Compound	Space group	Functional	Result
Br1 La2 N1 O1	No. 12	r2SCAN meta-GGA	mean Bader basin volume (La) 21.9 Å³; mean Bader basin volume (O) 16.1 Å³; mean Bader basin volume (N) 17.5 Å³; mean Bader basin volume (Br) 37.9 Å³
Ag3 Li1 Mn2 O6	No. 12	r2SCAN+U	mean Bader basin volume (Li) 2.8 Å³; mean Bader basin volume (Ag) 17.0 Å³; mean Bader basin volume (Mn) 6.7 Å³; mean Bader basin volume (O) 11.5 Å³
C₈H₁₃I₂NO	No. 4	r2SCAN+rVV10	mean Bader basin volume (C) 9.1 Å³; mean Bader basin volume (H) 6.2 Å³; mean Bader basin volume (O) 17.9 Å³; mean Bader basin volume (N) 10.4 Å³; mean Bader basin volume (I) 50.0 Å³
Ag2 O7 V2	No. 12	r2SCAN meta-GGA	mean Bader basin volume (Ag) 17.4 Å³; mean Bader basin volume (V) 7.6 Å³; mean Bader basin volume (O) 15.9 Å³